Computed values

* polar orthorhombic (Pca21) Hf0.5Zr0.5O2 with Sc on 6.25% of the cation sites and compensating vacancies on 1.56% of the O sites, (111) film at 0% biaxial strain, one quasi-random Hf15Zr15Sc2O63 cell, uniform polarization reversal with the polar and spacer layers swapping roles: GGA-PBEsol (remark: not checked against measurements) ferroelectric switching barrier 50.8 meV per formula unit, total energy change on polarization reversal with the dopant configuration frozen 13.4 meV per formula unit, Psp (half the switching charge along c) 50.6 μC/cm2
* gallium-doped wurtzite Al0.67Sc0.33N (8.33% of cation sites), (0001) epitaxial film, biaxial strain of 0%, alloy modelled by one Al28Sc16Ga4N48 SQS, spatially uniform P reversal passing through hexagonal BN-like layers: GGA-PBEsol (remark: not checked against measurements) ferroelectric switching barrier 205.7 meV per formula unit, total energy change on polarization reversal with the dopant configuration frozen 2.0 meV per formula unit
* wurtzite AlN carrying Ca on the cation sublattice at 4.17% site occupancy and O on the anion sublattice at 4.17% site occupancy, zero stress, single Al46Ca2N46O2 SQS, homogeneous polarization switching via the nonpolar h-BN-like phase: DFT-LDA (remark: not checked against measurements) ferroelectric switching barrier 178.4 meV per formula unit, total energy change on polarization reversal with the dopant configuration frozen 3.0 meV per formula unit, Psp (half the switching charge along c) 130.1 μC/cm2
* wurtzite GaN alloyed with Zn and Mo at 12.5% and 4.17% of the cation sites, respectively, zero stress, single Ga40Zn6Mo2N48 SQS, homogeneous polarization switching via the nonpolar h-BN-like phase: r²SCAN (remark: not checked against measurements) ferroelectric switching barrier 372.4 meV per formula unit, total energy change on polarization reversal with the dopant configuration frozen 5.2 meV per formula unit, Psp (half the switching charge along c) 131.4 μC/cm2
* polar orthorhombic (Pca21) HfO2 with Al on 6.25% of the cation sites and compensating vacancies on 1.56% of the O sites, (001) film at -2% biaxial strain, one quasi-random Hf30Al2O63 cell, lowest unconstrained path found for polarization reversal in 32 formula units: r²SCAN (remark: not checked against measurements; the path passes a structure below both polar states) ferroelectric switching barrier 37.0 meV per formula unit
* Ti-substituted Pca2₁ Hf0.5Zr0.5O2, 6.25% of cation sites, (001) film, equibiaxial strain -3%, one SQS realization (Hf15Zr15Ti2O64), lowest unconstrained path found for polarization switching in 32 f.u.: r²SCAN (remark: not checked against measurements; the path passes a structure below both polar states) ferroelectric switching barrier 27.3 meV per formula unit
* indium-doped wurtzite Al0.75Sc0.25N (8.33% of cation sites), zero stress, single Al32Sc12In4N48 SQS, homogeneous polarization switching via the nonpolar h-BN-like phase: GGA-PBEsol (remark: not checked against measurements) ferroelectric switching barrier 117.6 meV per formula unit, total energy change on polarization reversal with the dopant configuration frozen 8.2 meV per formula unit, Psp (half the switching charge along c) 116.2 μC/cm2
* noncentrosymmetric orthorhombic Pca2₁ polymorph of Hf0.5Zr0.5O2, (001)-oriented film at 0% epitaxial strain, biaxial, one Hf16Zr16O64 special quasirandom structure, uniform switching through the t-phase: DFT-LDA (remark: not checked against measurements) ferroelectric switching barrier 60.5 meV per formula unit, Psp (half the switching charge along c) 56.6 μC/cm2
* Si-substituted Pca2₁ HfO2, 6.25% of cation sites, ε = -1% (biaxial), (001) film, Hf30Si2O64 SQS supercell, uniform P reversal, oxygen moving across the cation planes via a Pbcm structure: r²SCAN+rVV10 (remark: not checked against measurements) ferroelectric switching barrier 184.4 meV per formula unit, total energy change on polarization reversal with the dopant configuration frozen -1.0 meV per formula unit, Psp (half the switching charge along c) 79.2 μC/cm2
* Si-substituted Pca2₁ Hf0.5Zr0.5O2, 6.25% of cation sites, (001) film, equibiaxial strain -3%, one SQS realization (Hf15Zr15Si2O64), lowest unconstrained path found for polarization switching in 32 f.u.: r²SCAN (remark: not checked against measurements) ferroelectric switching barrier 20.1 meV per formula unit
* wurtzite GaN with Sc on 8.33% of the cation sites, (0001) film at +3% biaxial strain, one quasi-random Ga44Sc4N48 cell, uniform polarization reversal through the layered hexagonal structure: r²SCAN+rVV10 (remark: not checked against measurements) ferroelectric switching barrier 368.1 meV per formula unit, total energy change on polarization reversal with the dopant configuration frozen 0.0 meV per formula unit
* Sn-substituted Pca2₁ HfO2, 25% of cation sites, fully relaxed, one Hf24Sn8O64 SQS, uniform shift-across (SA) switching path through Pbcm, O passing through the cation planes: r²SCAN+rVV10 (remark: not checked against measurements) ferroelectric switching barrier 167.8 meV per formula unit, total energy change on polarization reversal with the dopant configuration frozen 1.0 meV per formula unit, Psp (half the switching charge along c) 76.0 μC/cm2
* polar orthorhombic (Pca2_1) Hf0.5Zr0.5O2, Y on 6.25% of cation sites, compensating O vacancies on 1.56% of O sites, uncompensated O vacancies on 3.12% of O sites, zero stress, single Hf15Zr15Y2O61 SQS cell, homogeneous polarization switching with polar and spacer layers interchanged: GGA-PBEsol (remark: not checked against measurements; the saddle didn't fully converge; an electronic state is unsure) ferroelectric switching barrier 38.4 meV per formula unit
* charge-compensated Gd/Sc co-doped polar orthorhombic Hf0.5Zr0.5O2 (Pca2_1) with Gd on 3.12% and Sc on 3.12% of cation sites and vacancies on 1.56% of O sites, fully relaxed, one Hf15Zr15GdScO63 SQS, uniform shift-across (SA) switching path through Pbcm, O passing through the cation planes: DFT-LDA (remark: not checked against measurements) ferroelectric switching barrier 147.4 meV per formula unit, total energy change on polarization reversal with the dopant configuration frozen -0.9 meV per formula unit, Psp (half the switching charge along c) 66.9 μC/cm2
* Si-substituted Pca2₁ Hf0.5Zr0.5O2, 6.25% of cation sites, fully relaxed, one Hf15Zr15Si2O64 SQS, uniform shift-across (SA) switching path through Pbcm, O passing through the cation planes: HSE06 on r²SCAN+rVV10 geometries (remark: not checked against measurements) ferroelectric switching barrier 210.9 meV per formula unit
* boron-doped wurtzite GaN (6.25% of cation sites), zero stress, one Ga45B3N48 SQS supercell, best unconstrained minimum-energy path found for switching 48 f.u.: DFT-LDA (remark: not checked against measurements) ferroelectric switching barrier 120.9 meV per formula unit
* wurtzite AlN with Zn on 12.5% of the cation sites and Mo on 4.17% of the cation sites, stress-free, one quasi-random Al40Zn6Mo2N48 cell, uniform polarization reversal through the layered hexagonal structure: GGA-PBEsol (remark: not checked against measurements; a structure has almost no gap, so the k-mesh may be too coarse) ferroelectric switching barrier 157.7 meV per formula unit, total energy change on polarization reversal with the dopant configuration frozen 4.5 meV per formula unit
* noncentrosymmetric orthorhombic Pca2₁ polymorph of ZrO2, coherent (nucleation-free) switching via the tetragonal phase, (111) film, 0% biaxial strain: GGA-PBEsol (remark: not checked against measurements) ferroelectric switching barrier 42.0 meV per formula unit, Psp (half the switching charge along c) 54.5 μC/cm2
* polar orthorhombic (Pca21) Hf0.5Zr0.5O2 with Gd on 6.25% of the cation sites and compensating vacancies on 1.56% of the O sites, (001) film at +1% biaxial strain, one quasi-random Hf15Zr15Gd2O63 cell, uniform polarization reversal through the tetragonal structure: GGA-PBEsol (remark: not checked against measurements; the tetragonal structure is no minimum here, so the path may pass by others) ferroelectric switching barrier 50.6 meV per formula unit, total energy change on polarization reversal with the dopant configuration frozen 18.4 meV per formula unit, Psp (half the switching charge along c) 46.0 μC/cm2
* Pca21-phase HfO2 in which Ce fills adjacent cation planes normal to b in turn, on 6.25% of the cation sites, zero stress, Hf30Ce2O64 supercell, homogeneous switching via Pbcm with O atoms crossing the cation planes: r²SCAN (remark: not checked against measurements) ferroelectric switching barrier 182.1 meV per formula unit, total energy change on polarization reversal with the dopant configuration frozen -0.1 meV per formula unit, Psp (half the switching charge along c) 70.4 μC/cm2
* polar orthorhombic Hf0.5Zr0.5O2 (space group 29) with cation-site Ca at 3.12% and compensating O vacancies on 1.56% of the O sublattice, biaxially strained (-3%) (001) film, single Zr16Hf15CaO63 SQS, coherent polarization reversal by exchange of the polar and nonpolar spacer layers: r²SCAN (remark: not checked against measurements) ferroelectric switching barrier 62.4 meV per formula unit, total energy change on polarization reversal with the dopant configuration frozen 25.8 meV per formula unit, Psp (half the switching charge along c) 56.9 μC/cm2
* polar orthorhombic ZrO2 (space group 29) with cation-site Al at 6.25% and compensating O vacancies on 1.56% of the O sublattice, ε = +1% (biaxial), (001) film, Zr30Al2O63 SQS supercell, uniform P reversal, oxygen moving across the cation planes via a Pbcm structure: GGA-PBEsol (remark: not checked against measurements) ferroelectric switching barrier 140.8 meV per formula unit, total energy change on polarization reversal with the dopant configuration frozen 12.9 meV per formula unit, Psp (half the switching charge along c) 73.4 μC/cm2
* polar orthorhombic (Pca21) ZrO2 with Sc on 6.25% of the cation sites and compensating vacancies on 1.56% of the O sites, (001) film at -2% biaxial strain, one quasi-random Zr30Sc2O63 cell, lowest unconstrained path found for polarization reversal in 32 formula units: HSE06 on r²SCAN+rVV10 geometries (remark: not checked against measurements; the path passes a structure below both polar states) ferroelectric switching barrier 28.8 meV per formula unit
* polar orthorhombic (Pca21) Hf0.5Zr0.5O2 with Sc on 12.5% of the cation sites and compensating vacancies on 3.12% of the O sites, stress-free, one quasi-random Hf14Zr14Sc4O62 cell, uniform polarization reversal with the polar and spacer layers swapping roles: DFT-LDA (remark: not checked against measurements) ferroelectric switching barrier 38.2 meV per formula unit, total energy change on polarization reversal with the dopant configuration frozen 34.0 meV per formula unit, Psp (half the switching charge along c) 40.3 μC/cm2